DFT results

1. alpha-quartz SiO2, point defect Cu(Si), charge 0, spin 3/2, about C2 symmetry, nucleus: Cu with 4 O at 1.78 to 1.79 Å, part of the defect and with the most spin: HSE06 (remark: transition-metal guests' couplings missed their lab check; much of the isotropic part may be the PAW potential's error; the orbital term is left out, and may be large) ⁶³Cu principal hyperfine coupling constant (smallest in magnitude) -277 MHz, intermediate-magnitude principal value of the ⁶³Cu hyperfine tensor -290 MHz, principal copper-63 hyperfine component of greatest magnitude -298 MHz, core-shell contribution to the ⁶³Cu isotropic HFCC -110 MHz
2. 4H-SiC (P6_3mc, #186), point defect Cu(Si), 4H polytype, charge -2, spin 1/2, on the hexagonal site of Si, about Cs symmetry, nucleus: Cu with 4 C at 2.01 to 2.05 Å, part of the defect and with the most spin: HSE06 (remark: transition-metal guests' couplings missed their lab check; much of the isotropic part may be the PAW potential's error; the orbital term is left out, and may be large) ⁶³Cu principal hyperfine coupling constant (smallest in magnitude) -31.4 MHz, intermediate-magnitude principal value of the ⁶³Cu hyperfine tensor 83.4 MHz, principal copper-63 hyperfine component of greatest magnitude -483 MHz, core-shell contribution to the ⁶³Cu isotropic HFCC -116 MHz
3. diamond cubic Si (Fd-3m), Zn on Si's site next to interstitial Cu, charge +1, spin 1, about C3v symmetry, nucleus: Cu with 1 Zn at 2.34 Å and 6 Si at 2.55 to 2.58 Å, part of the defect, 2.58 Å from the atom with the most spin: HSE06 (remark: transition-metal guests' couplings missed their lab check; the ground state is unsure; probably depends on the cell's size; much of the isotropic part may be the PAW potential's error; the orbital term is left out, and may be large) ⁶³Cu principal hyperfine coupling constant (smallest in magnitude) -75.2 MHz, intermediate-magnitude principal value of the ⁶³Cu hyperfine tensor -86.7 MHz, principal copper-63 hyperfine component of greatest magnitude -86.7 MHz, core-shell contribution to the ⁶³Cu isotropic HFCC -9.15 MHz
4. wurtzite ZnO (P6_3mc, #186), point defect Cu(Zn), charge 0, spin 1/2, about Cs symmetry, nucleus: Cu with 4 O at 1.89 to 2.01 Å, part of the defect and with the most spin: HSE06 (remark: transition-metal guests' couplings missed their lab check; much of the isotropic part may be the PAW potential's error; its structure isn't quite that of the measured centre; the orbital term is left out, and may be large) ⁶³Cu principal hyperfine coupling constant (smallest in magnitude) 390 MHz, intermediate-magnitude principal value of the ⁶³Cu hyperfine tensor -461 MHz, principal copper-63 hyperfine component of greatest magnitude -591 MHz, core-shell contribution to the ⁶³Cu isotropic HFCC -248 MHz
5. monoclinic ZrO2 (P2_1/c, #14), point defect Cu(Zr), charge -2, spin 1/2, about C1 symmetry, nucleus: Cu with 4 O at 1.91 to 2.10 Å, part of the defect and with the most spin: HSE06 (remark: transition-metal guests' couplings missed their lab check; much of the isotropic part may be the PAW potential's error; the orbital term is left out, and may be large) ⁶³Cu principal hyperfine coupling constant (smallest in magnitude) -2.57 MHz, intermediate-magnitude principal value of the ⁶³Cu hyperfine tensor -44.6 MHz, principal copper-63 hyperfine component of greatest magnitude -886 MHz, core-shell contribution to the ⁶³Cu isotropic HFCC -232 MHz